{"compound": "PaAc2RbS6", "space_group": "R3, rhombohedral", "method": "r²SCAN+rVV10", "rubidium 4p occupation number per atom": 6.0, "occupied Rb 4p band center relative to the valence band maximum [eV]": -9.54, "actinium 6d occupation number per atom": 1.7, "actinium 5f occupation number per atom": 0.5, "occupied Ac 5f band center relative to the valence band maximum [eV]": -2.20, "protactinium 6d occupation number per atom": 2.7}
{"compound": "Bi3Sc10Te3", "space_group": "P-62m, hexagonal", "method": "r²SCAN", "tellurium 5s occupation number per atom": 1.7, "occupied Te 5s band center relative to the Fermi level [eV]": -13.06, "tellurium 5p occupation number per atom": 4.5, "occupied Te 5p band center relative to the Fermi level [eV]": -4.89}